We ran transition-state theory on r2SCAN+rVV10 on the reaction [C9H21NO3Si]H* + Ru(EtCp)2 → [C9H21NO3Si]Ru(EtCp)* + EtCpH (Ru(EtCp)2 = bis(ethylcyclopentadienyl)ruthenium) at a full inhibitor layer of (3-aminopropyl)triethoxysilane (bound by APTES → SiC9H22NO3* + ½ H2; 1.3 per nm²) on bare Ru(0001) (1.57 nm² cell, gas at 10 Pa) (remark: not checked against measurements; from a constrained structure, not a true saddle; the final products' energy is unknown; with estimated vibrations) and found that its common logarithm of the net per-site reaction rate in s⁻¹ at 150 °C, competition from other reactions ignored is -21.0, its common logarithm of the net per-site reaction rate in s⁻¹ at 250 °C, competition from other reactions ignored is -17.3 and its common logarithm of the net per-site reaction rate in s⁻¹ at 350 °C, competition from other reactions ignored is -14.8.